Formula & Symmetry & System & Method & Remark & Result \\
\hline
Zr$_5$Ga$_3$ & P6$_3$/mcm, hexagonal & Ti at the Zr position (8-fold site), 1 in every 20 substituted & HSE06 & - & DOS near E$_F$ (about ±0.4 eV) 0.646 states/eV per atom \\
TlMnSbI6 & P312 & (11-20) surface, 3.8 Å film & PBEsol & - & γ$_{surf}$ 0.14 J/m2 \\
Nb$_2$Co$_3$Zn$_2$(0001) & R$\bar{3}$m, rhombohedral & 12.6 Å thick layer & r2SCAN & - & γ$_{surf}$ 1.23 J/m2 \\
Sr$_2$Pt$_3$Sn & R$\bar{3}$m, rhombohedral & Na at the Sr position, 1 in every 8 substituted & mTASK & - & DOS near E$_F$ (about ±0.4 eV) 0.364 states/eV per atom \\
Sr2LuNbO6 & P21/c & neutral Lu vacancy, 40-atom cell & HSE06 & - & computed largest E$_g$ near the Fermi energy 2.756 eV; computed HOMO-LUMO gap 0.545 eV; cell spin magnetic moment 3 Bohr magnetons; maximum atom-resolved spin moment 0.556 Bohr magnetons \\
Mg$_3$Ir$_2$Ag & - & (110) surface slab, around 11 Å in thickness, indices relative to the ordered structure's axes & r2SCAN & - & E$_{vac}$ − E$_F$ 4.39 eV \\
NiTeO$_2$ & P1, triclinic & neutral Ni vacancy (site 4 of 4), 32-site supercell & PBEsol & - & average displacement of first-nearest-neighbor atoms away from the defect site 0.070 Å; maximum host-atom displacement Δr$_{max}$ 0.887 Å \\
defect stannite ZnGa2Se4 & I-42m & Ge substituting for Ga, 1 in 10 & SevenNet-l3i5 (machine-learned potential) & - & ΔE$_{sub}$ 1.02 eV \\
Mg$_2$ZrPt$_3$ & P4/mmm, tetragonal & - & PBEsol & - & DOS near E$_F$ (about ±0.4 eV) 0.499 states/eV per atom \\
Mg$_4$YPt$_2$ & P4$_2$/mnm, tetragonal & In at the Mg position, 1 in every 32 substituted & r2SCAN & - & ΔE$_{sub}$ -0.21 eV \\
Ba$_3$SiS$_4$O & R3m, rhombohedral & - & SevenNet-0+D3(BJ) (machine-learned potential) & - & volume per atom 27.7 Å³/atom \\
PtIn$_2$(311) & Fm$\bar{3}$m, cubic & 7.7 Å thick layer & HSE12 & - & computed band gap E$_g$ 0.00 eV \\
Zr$_2$Cr$_3$Si & P6$_3$/mmc, hexagonal & - & r2SCAN & - & unit-cell parameter a 4.964 Å; c-axis lattice parameter 8.375 Å \\
Mg$_2$NiCu(110) & Fm$\bar{3}$m, cubic & 4.3 Å thick layer & PBEsol & - & E$_{vac}$ − E$_F$ 3.51 eV \\
Ta3Mo5 & I4mm & - & optPBE-vdW & - & DOS near E$_F$ (about ±0.4 eV) 0.541 states/eV per atom \\
Rb4CuSi2O7 & P-1 & neutral O vacancy (site 4 of 4), 28-atom cell, from the pure elements & MACE-MPA-0+D3(BJ) (machine-learned potential) & - & formation energy 4.88 eV \\
BeHg$_2$Te$_3$ & P3m1, trigonal & Ag at the Hg position (site 2 of 4), dopant: Ag, 6.25% & HSE06 & - & computed largest E$_g$ near the Fermi energy 0.478 eV; computed HOMO-LUMO gap 0.000 eV \\
ferroelectric lithium metatantalate & R3c, rhombohedral & Ba at the Ta position, 1 in every 8 substituted & PBEsol & - & cell spin magnetic moment 3 Bohr magnetons; maximum atom-resolved spin moment 0.481 Bohr magnetons \\
BiSO & I4/mmm, tetragonal & - & PBEsol & doubtful: the gap is so narrow that the bands may be inverted & orientationally averaged effective hole mass (harmonic average) 0.256 m0 \\
Mg3RhZn8 & R3m & - & optB86b-vdW & doubtful & DOS near E$_F$ (about ±0.4 eV) 0.232 states/eV per atom \\
InGa$_2$B$_2$Sb$_5$ & R3m, rhombohedral & - & HSE06 & doubtful: it includes the strain energy of another functional's geometry & formation enthalpy 0.21 eV atom⁻¹ \\
FeCo7 & P-6m2 & - & PBEsol+DMFT & - & largest lasting magnetic moment of any d shell in the paramagnetic regime 1.611 Bohr magnetons; largest instantaneous d-electron local moment 2.325 Bohr magnetons \\
MgFeRh$_4$Al$_2$ & P4/mmm, tetragonal & Zn at the Al position (site 1 of 2), 1 in every 8 substituted & PBEsol+DMFT & - & largest lasting magnetic moment of any d shell in the paramagnetic regime 2.973 Bohr magnetons; largest instantaneous d-electron local moment 3.109 Bohr magnetons \\
FeCo$_2$Pt$_5$Ni$_2$(110) & P2/m, monoclinic & 9.2 Å thick layer & r2SCAN & - & DOS near E$_F$ (about ±0.2 eV) 0.799 states/eV per atom; spin polarization ratio near the Fermi energy -55.40 %; maximum atom-resolved spin moment 3.498 Bohr magnetons \\